{"formula": "Ca8PtIn2", "sg": "C2/m", "case": "(001) surface, 20.2 Å film", "xc": "GGA-PBEsol", "vacuum work function [eV]": 3.0}
{"formula": "LaPd6Te2", "sg": "I4mm", "case": "(100) surface plane, 8.2 Å film", "xc": "GGA-PBEsol", "vacuum work function [eV]": 4.2}
{"formula": "Pd4Au2Cu5", "sg": "C2/m", "case": "(100) surface plane, 6.4 Å film", "xc": "r2SCAN+SOC", "vacuum work function [eV]": 4.8}
{"formula": "ordered Ge2.5Si1.5C", "sg": "Imm2", "case": "(100) surface plane, 3.6 Å film", "xc": "DFT-LDA", "remark": "doubtful", "vacuum work function [eV]": 4.5}
{"formula": "CaPtAs", "sg": "P-6m2", "case": "(11-20) surface plane, 4.2 Å film", "xc": "DFT-LDA", "vacuum work function [eV]": 4.0}
{"formula": "Ni2Sn3", "sg": "P63/mmc", "case": "(0001) surface plane, 12.4 Å film", "xc": "TASK", "vacuum work function [eV]": 3.8}
{"formula": "Y2SiSe", "sg": "R-3m", "case": "(11-20) surface, 10.1 Å film", "xc": "r2SCAN+rVV10", "vacuum work function [eV]": 3.8}
{"formula": "LaAg2Zn", "sg": "R-3m", "case": "(11-20) surface plane, 9.1 Å film", "xc": "r²SCAN", "vacuum work function [eV]": 3.6}
{"formula": "Nb8Ge", "sg": "Fmmm", "case": "(110) surface plane, 8.3 Å film", "xc": "GGA-PBEsol", "vacuum work function [eV]": 3.9}
{"formula": "NiF3", "sg": "R-3", "case": "(11-20) surface plane, 12.0 Å film", "xc": "vdW-DF", "vacuum work function [eV]": 8.2}
{"formula": "CrGe", "sg": "P6/mmm", "case": "(10-10) surface plane, 18.6 Å film", "xc": "HSE", "vacuum work function [eV]": 4.3}
{"formula": "Ta4SiSe8", "sg": "F-43m", "case": "(001) surface plane, 15.5 Å film", "xc": "r²SCAN", "vacuum work function [eV]": 4.1}
{"formula": "MnRhCoGa", "sg": "F-43m", "case": "(110) surface plane, 8.2 Å film", "xc": "HSE", "remark": "doubtful", "vacuum work function [eV]": 4.5}
{"formula": "ZrNi5B2", "sg": "Immm", "case": "(010) surface, 15.2 Å film", "xc": "r2SCAN+rVV10", "vacuum work function [eV]": 4.2}
{"formula": "VMo4", "sg": "C2/m", "case": "(001) surface plane, 10.7 Å film", "xc": "DFT-LDA", "vacuum work function [eV]": 4.1}
{"formula": "SrAgAl2Si", "sg": "Imm2", "case": "(010) surface plane, 6.6 Å film", "xc": "vdW-DF-C09", "vacuum work function [eV]": 3.4}